First-principles data

We ran r2SCAN on CrIn2S4 (#74) and found that its resistivity times mean free path along worst axis is 567 ×10⁻¹⁶ Ω m².
We ran r2SCAN on gadolinium orthoniobate (GdNbO4) (#13) and found that its elastic constant (C11) is 306 GPa, its elastic constant (C12) is 103 GPa, its elastic constant (C13) is 127 GPa, its elastic constant (C22) is 212 GPa, its elastic constant (C23) is 102 GPa and its elastic constant (C33) is 287 GPa.
When the 121Sb Mössbauer parameters of GaLa4SbN (#63) is calculated with r²SCAN+rVV10, the isomer shift against InSb (Sb) is 1.44 mm/s, the quadrupole coupling (Sb) is 4.11 mm/s, the field gradient Vzz (Sb) is -9.38 ×10²¹ V/m² and the field gradient's asymmetry (Sb) is 0.33.
We ran HSE06 on PtCu2Ba2O6 (#166) and found that its calculated least direct gap is 2.19 eV and its calculated band gap with spin-orbit coupling is 2.10 eV.
When Cs2Pb(CO3)2 (R-3m) is calculated with r2SCAN, the electron density of states mass is 1.6 m_e, the effective density of conduction states at 300 K is 5.3e+19 per cm³, the distance to the next conduction band is 0.98 eV, the hole mass is 3.6 m_e, the hole density of states mass is 4.5 m_e and the effective density of valence states at 300 K is 2.4e+20 per cm³.
We ran r2SCAN on Sn4Co (#142) and found that its states at the Fermi level is 0.37 per eV per atom.
We ran r²SCAN with spin–orbit coupling on TlPO2F2 (Cmcm) and found that its valence spin splitting is 0.00 meV, its valence spin splitting coefficient α is 0.00 eV Å, its conduction spin splitting is 0.00 meV and its conduction spin splitting coefficient α is 0.00 eV Å.
When Mg2Y Laves phase is calculated with r2SCAN, the colour CIELAB (L*) is 74, the colour CIELAB (a*) is 3, the colour CIELAB (b*) is -6 and the colour CIELAB (C*) is 7.
We ran r2SCAN on sodium bromite (NaBrO2) (#14) and found that its electron density of states mass is 4.1 m_e, its effective density of conduction states at 300 K is 2.1e+20 per cm³, its distance to the next conduction band is 0.00 eV, its hole mass is 5.3 m_e, its hole density of states mass is 9.3 m_e and its effective density of valence states at 300 K is 7.1e+20 per cm³.
We ran r2SCAN on La2RuN3 (Immm) and found that its field gradient Vzz (La) is 1.06 ×10²¹ V/m², its field gradient's asymmetry (La) is 0.75, its quadrupole coupling size (La) is 5.28 MHz, its highest NQR line (La) is 1.06 MHz, its field gradient Vzz (Ru) is 15.9 ×10²¹ V/m² and its field gradient's asymmetry (Ru) is 0.57.
We ran r2SCAN on Pt8Mn2Ta (#12) and found that its formation energy is -0.6 eV per atom.
When Ca6RuSb2 (P-62m) is calculated with r²SCAN+rVV10, the formation energy is -0.6 eV per atom.